DFT results

Calculations on the gas-phase dissociative electron attachment e⁻ + SiMe2(OH) → SiMe2⁻ + OH with ωB97M-V//ωB97X-D3(BJ) (remark: not checked against measurements) yield a minimum energy thermochemically required for the reaction at 0 K of 3.85 eV.
Calculations on the gas-phase dissociative ionization e⁻ + SiBr(NMe2) → Si(NMe2) + Br⁺ + 2 e⁻ with B2GP-PLYP-D3(BJ)//ωB97X-D3(BJ) (remark: not checked against measurements) yield a minimum energy thermochemically required for the reaction at 0 K of 15.44 eV.
Calculations on the gas-phase DEA reaction AlCl(OH) + e⁻ → Al(OH) + Cl⁻ with B2GP-PLYP-D3(BJ)//ωB97X-D3(BJ) (remark: not checked against measurements) yield a minimum energy thermochemically required for the reaction at 0 K of -0.52 eV.
With PBE0-D3(BJ)//ωB97X-D3(BJ), we obtain for the gas-phase dissociative ionization e⁻ + Hf(NMe2)3(OMe) → Hf(NMe2)3⁺ + OCH3 + 2 e⁻ (remark: not checked against measurements) a minimum energy thermochemically required for the reaction at 0 K of 10.29 eV.
With r2SCAN-D4//ωB97X-D3(BJ), we obtain for the gas-phase DEA reaction e⁻ + AsH → As⁻ + H (remark: not checked against measurements) a minimum energy thermochemically required for the reaction at 0 K of 1.98 eV.
Calculations on the dipolar dissociation (DD) channel e⁻ + Ni(OH)2 → [OH]⁻ + [Ni(OH)]⁺ + e⁻ (gas phase) with r2SCAN-D4//ωB97X-D3(BJ) (remark: not checked against measurements) yield a minimum energy thermochemically required for the reaction at 0 K of 10.92 eV.
Calculations on dissociative electron ionisation of an isolated SO2Br molecule into SOBr⁺, atomic oxygen and 2 outgoing electrons with B2GP-PLYP-D3(BJ)//ωB97X-D3(BJ) (remark: not checked against measurements) yield a minimum energy thermochemically required for the reaction at 0 K of 12.99 eV.
Calculations on the ionizing electron–Co(CO)(NO)(PH3) collision in the gas phase that yields the Co(CO)(NO) cation, a neutral PH3 fragment and 2 free electrons with r2SCAN-D4//ωB97X-D3(BJ) (remark: not checked against measurements) yield a minimum energy thermochemically required for the reaction at 0 K of 9.25 eV.
With ωB97M-V//ωB97X-D3(BJ), we obtain for electron ionization of gaseous TiCl4(PH3) with neutral loss of TiCl4 to leave PH3⁺ and 2 free electrons (remark: not checked against measurements) a minimum energy thermochemically required for the reaction at 0 K of 9.96 eV.
Calculations on the gas-phase dissociative ionization e⁻ + Ta(NtBu)(OH) → Ta(NtBu) + OH⁺ + 2 e⁻ with ωB97M-V//ωB97X-D3(BJ) (remark: not checked against measurements; spin-contaminated) yield a minimum energy thermochemically required for the reaction at 0 K of 18.10 eV.
With ωB97M-V//ωB97X-D3(BJ), we obtain for the gas-phase dissociative ionization e⁻ + MoOCl(NEt2) → MoOCl + NEt2⁺ (rearranged) + 2 e⁻ (remark: not checked against measurements; a ground state's spin is unsure) a minimum energy thermochemically required for the reaction at 0 K of 8.43 eV.
With ωB97M-V//ωB97X-D3(BJ), we obtain for the gas-phase dissociative ionization e⁻ + Ni(vtms)(CO)2 → Ni(vtms)(CO) + CO⁺ + 2 e⁻ (vtms: vinyltrimethylsilane) (remark: not checked against measurements) a minimum energy thermochemically required for the reaction at 0 K of 15.66 eV.
Calculations on the process SeI3(g) + e⁻ → SeI2(g) + I⁺(g) + 2e⁻ with CCSD(T)//ωB97X-D3(BJ) (remark: not checked against measurements) yield a minimum energy thermochemically required for the reaction at 0 K of 10.47 eV.
With ωB97M-V//ωB97X-D3(BJ), we obtain for the gas-phase ion-pair formation e⁻ + InH2(hmds) → InH2⁺ + hmds⁻ + e⁻ (hmds: bis(trimethylsilyl)amido) (remark: not checked against measurements) a minimum energy thermochemically required for the reaction at 0 K of 7.58 eV.
Calculations on the fragmentation of an isolated H2NCH2CH2NH2 molecule into CH2NH2⁻ and CH2NH2 upon electron attachment (parent molecule: ethylenediamine) with r2SCAN-D4//ωB97X-D3(BJ) (remark: not checked against measurements) yield a minimum energy thermochemically required for the reaction at 0 K of 3.55 eV.
With ωB97M-V//ωB97X-D3(BJ), we obtain for the gas-phase ion-pair formation e⁻ + LaCl3(NHMe2) → LaCl2(NHMe2)⁺ + Cl⁻ + e⁻ (remark: not checked against measurements) a minimum energy thermochemically required for the reaction at 0 K of 7.09 eV.
Calculations on the SO2⁻ + Cl dissociation channel of electron attachment to an isolated SO2Cl molecule with PBE0-D3(BJ)//ωB97X-D3(BJ) (remark: not checked against measurements) yield a minimum energy thermochemically required for the reaction at 0 K of -0.55 eV.
Calculations on electron ionization of gaseous SiCl(NH2)2 with neutral loss of SiCl(NH2) to leave NH2⁺ and 2 free electrons with PBE0-D3(BJ)//ωB97X-D3(BJ) (remark: not checked against measurements) yield a minimum energy thermochemically required for the reaction at 0 K of 13.69 eV.
Calculations on the gas-phase dissociative electron attachment e⁻ + SiFCl2Br → SiCl2Br + F⁻ with B2GP-PLYP-D3(BJ)//ωB97X-D3(BJ) (remark: not checked against measurements) yield a minimum energy thermochemically required for the reaction at 0 K of 3.10 eV.
Calculations on the IrCl2⁻ + O dissociation channel of electron attachment to an isolated IrOCl2 molecule with ωB97M-V//ωB97X-D3(BJ) (remark: not checked against measurements) yield a minimum energy thermochemically required for the reaction at 0 K of 0.95 eV.
Calculations on the reaction SiHFBr2(g) + e⁻ → SiHFBr⁺(g) + Br⁻(g) + e⁻ with B2GP-PLYP-D3(BJ)//ωB97X-D3(BJ) (remark: not checked against measurements) yield a minimum energy thermochemically required for the reaction at 0 K of 8.65 eV.
Calculations on the gas-phase DEA reaction RuOF + e⁻ → RuF + O⁻ with ωB97M-V//ωB97X-D3(BJ) (remark: not checked against measurements; unsure, as CCSD(T) disagrees; a ground state's spin is unsure) yield a minimum energy thermochemically required for the reaction at 0 K of 3.43 eV.
With B2GP-PLYP-D3(BJ)//ωB97X-D3(BJ), we obtain for the gas-phase dissociative ionization e⁻ + WCp(CO)(NO) → WCp(NO) + CO⁺ + 2 e⁻ (remark: not checked against measurements; the double hybrid and the other functionals disagree; a ground state's spin is unsure) a minimum energy thermochemically required for the reaction at 0 K of 17.32 eV.
With ωB97M-V//ωB97X-D3(BJ), we obtain for the gas-phase dissociative electron attachment e⁻ + SiMeI → SiI + CH3⁻ (remark: not checked against measurements) a minimum energy thermochemically required for the reaction at 0 K of 3.05 eV.